Fe2PdAlC (space group P4/mmm)
functional: r2SCAN
remark: doubtful
lowest Γ-point phonon frequency excluding acoustic modes (imaginary reported as negative): 53.38 cm⁻¹

Fr2AsOF5 (space group I4mm)
functional: LDA
lowest Γ-point phonon frequency excluding acoustic modes (imaginary reported as negative): 51.11 cm⁻¹
average high-frequency dielectric constant: 2.406
direction-averaged n(0): 1.551
optical anisotropy Δn (n_e − n_o): 0.000

Hf2Ti2Cd2AlGa (space group Pmm2)
functional: SevenNet-0 (machine-learned potential)
lowest Γ-point phonon frequency excluding acoustic modes (imaginary reported as negative): 36.83 cm⁻¹

Ti3MoCoAl5 (space group P4mm)
functional: PET-OMat-S (machine-learned potential)
lowest Γ-point phonon frequency excluding acoustic modes (imaginary reported as negative): 71.35 cm⁻¹

CO2 (carbon dioxide) (space group R-3c)
functional: rVV10
lowest Γ-point phonon frequency excluding acoustic modes (imaginary reported as negative): 30.08 cm⁻¹

Pb3Mg2Se2Te3 (space group R3m)
functional: PET-OMat-S (machine-learned potential)
lowest Γ-point phonon frequency excluding acoustic modes (imaginary reported as negative): 30.76 cm⁻¹

Sc4RuPd2Zn (space group R-3m)
functional: MACE-MPA-0 (machine-learned potential)
lowest Γ-point phonon frequency excluding acoustic modes (imaginary reported as negative): 80.40 cm⁻¹

Mg4Sc5Ni intermetallic (space group P4/mmm)
functional: HSE06
lowest Γ-point phonon frequency excluding acoustic modes (imaginary reported as negative): 61.08 cm⁻¹